DFT results

Compound  Space group  System  Theory  Remark  Result
Ba1 O3 P1  Fm3̄m  -  MACE-MPA-0 (machine-learned potential)  -  lowest zone-center optical phonon frequency (negative if imaginary) -538.1 cm-1
Hf-Mo compound Hf₄Mo₃  R3̄m  using the Nb₄Mo₃ cell parameters  r2SCAN+SOC  -  density of states within about 0.2 eV of the Fermi energy 1.160 states/eV per atom
hafnium germanide (Hf₂Ge)  I4/mcm  +3% strain along [110], no Poisson relaxation  DFT (PBEsol)  -  density of states within about 0.2 eV of the Fermi energy 0.424 states/eV per atom; axial stress under uniaxial loading (tensile positive) 6.980 GPa
Cr-Pt-Al compound CrPt₂Al  P4/mmm  -  HSE06 hybrid DFT  -  E_f -0.85 eV/atom
Ti-Cu compound Ti₂Cu₃  Cmcm  +3% [001]/[100] shear strain  DFT (PBEsol)  -  density of states within about 0.2 eV of the Fermi energy 0.730 states/eV per atom; spin polarisation in the vicinity of the Fermi level -8.93 %; maximum site-projected spin moment 0.292 μ_B; E_strain 2.730 meV per atom; shearing stress 2.155 GPa
barium zirconium phosphide (BaZrP₂)  R3̄m  -  HSE06 hybrid DFT  doubtful: it includes the strain energy of another functional's geometry  E_f -1.31 eV/atom
Fe-Ni compound FeNi₅  P4/mmm  -  r2SCAN meta-GGA  -  volume per atom 10.7 A^3/atom
As4 La5 Sb1  I4/mmm  -  WC  -  calculated band-gap energy 0.00 eV
Mn-Fe-Ru compound Mn₃FeRu₁₂  Im3̄m  -  r2SCAN meta-GGA  doubtful  magnetic moment 0.26 μB per atom
Rh-Al compound Rh₅Al₃  Cmmm  -  AM05  -  calculated band-gap energy 0.00 eV
Ag3 S3 Te1 V1  R3m  -  DFT (PBEsol)  doubtful  relative permittivity ε_r (electronic contribution, averaged over directions) 7.115; long-wavelength index of refraction (isotropic average) 2.667
Ba-Cu-Cd-Al compound Ba₂CuCd₄Al₃  P4̄m2  -  optPBE-vdW  -  density of states within about 0.2 eV of the Fermi energy 0.518 states/eV per atom
Ag1 Bi1 Se4 Si1  C2  C2 site ordering  r2SCAN meta-GGA  doubtful  hole effective mass (harmonic mean over directions) 0.930 m0
pyrochlore Y₂V₂O₇  -  under 3 GPa pressure  MACE-MPA-0 (machine-learned potential)  -  volume per atom 11.6 A^3/atom
C5H9NO3S  P1  -  optB86b-vdW  -  hole effective mass (harmonic mean over directions) 3.343 m0
Mn-Ir-Co-Al compound MnIrCoAl  P4/nmm  -  DFT-LDA  -  density of states within about 0.2 eV of the Fermi energy 0.675 states/eV per atom; spin polarisation in the vicinity of the Fermi level 87.36 %; maximum site-projected spin moment 2.856 μ_B
In3Ga3P2As4  P3m1  -  DFT (PBEsol)  -  volume per atom 24.5 A^3/atom
lanthanum cobalt platinum silicide (LaCoPtSi₂)  P4/nmm  spins antiparallel between neighbouring (100) planes  DFT (PBEsol)  -  volume per atom 16.8 A^3/atom
C20H17ClN2O4  P1  -  MGGAC  -  calculated smallest valence-to-conduction band gap at the same k-point 3.783 eV
Cu-Pt-Ni-Al compound Cu₂PtNiAl₄  P4/mmm  -  HSE06 hybrid DFT  -  density of states within about 0.4 eV of the Fermi energy 0.188 states/eV per atom
bismuth molybdenum nitride (BiMoN₃)  Ama2  -  SevenNet-l3i5 (machine-learned potential)  -  volume per atom 16.3 A^3/atom
zinc aluminum hafnium nitride (ZnAl₂HfN₄)  I4̄2m  -  optPBE-vdW  -  bulk modulus 167 GPa
Pt6NiBi  P4/mmm  -  HSE06 hybrid DFT  -  calculated band-gap energy 0.00 eV
Pt3 S1 Se4 Te1  P3m1  -  vdW-DF-C09  doubtful: it includes the strain energy of another functional's geometry  E_f -0.29 eV/atom
Ta-V-Cr-Mn compound Ta₆VCrMn₈  I4/mmm  -  HSE06 hybrid DFT  -  bulk modulus 259 GPa
Au1 Cs5 O2 Te1  P4/mmm  uniaxially strained by +1.5% along [001]  DFT (PBEsol)  -  volume per atom 37.9 A^3/atom
Ni3Tl2SeS  R3m  -  r2SCAN meta-GGA  -  density of states within about 0.2 eV of the Fermi energy 0.658 states/eV per atom; modulus of rigidity (Hill average) 23.56 GPa; Young's modulus (Voigt–Reuss–Hill average) 62.80 GPa; C11 97.68 GPa; C12 61.78 GPa; C13 40.38 GPa
Al1 As2 Ga3 P2  Cm  under 2 GPa pressure  HSE06@PBE  -  calculated smallest valence-to-conduction band gap at the same k-point 2.208 eV
Al3 Co1 Cu2 Li1 Nb1 Sc1  Pm  -  r2SCAN meta-GGA  -  ⟨d⟩ from the Nb site to its 11 NNs 2.832 Å
zirconium cobalt germanide (ZrCo₃Ge₄)  Pm  -  MACE-MPA-0 (machine-learned potential)  -  bulk modulus 116 GPa
Fe-Pt-Ni compound Fe₅Pt₄Ni  P4/mmm  uniaxially strained by -0.75% along [001]  HSE12s  -  density of states within about 0.2 eV of the Fermi energy 0.402 states/eV per atom; spin polarisation in the vicinity of the Fermi level -48.20 %; maximum site-projected spin moment 3.557 μ_B
yttrium aluminum gallium nitride (YAl₂GaN₄)  Cmmm  using the ScAl₂GaN₄ cell parameters  mTASK  doubtful  hole effective mass (harmonic mean over directions) 0.614 m0